crystal; space group; system; method; remark; oxygen Bader net charge at a total defect charge of +1 [e]; oxygen Bader net charge at a total defect charge of -1 [e]
cubic Ga3AlP4; P-43m, cubic; substitutional oxygen impurity at the phosphorus site (O_P), chemically ordered alloy; r²SCAN; this charge state isn't settled; -1.46; -1.51